Calculated properties

- BaNb₂O₆ (Pbam): DFT-r2SCAN B0 121 GPa